Computed values

tetragonal MoOI<sub>3</sub> [P4<sub>2</sub>/mnm] was studied in r²SCAN+rVV10, where its density equals 5.61 g/cc and its atomization energy per atom equals 3.42 eV per atom. Within r²SCAN, cubic PN<sub>2</sub> [Pa-3] is found to have a density of 3.72 g/cc, an energy relative to competing phases of 1181 meV/atom, an atomization energy per atom of 3.52 eV per atom and a total DOS at the Fermi energy of 0.23 per eV per atom.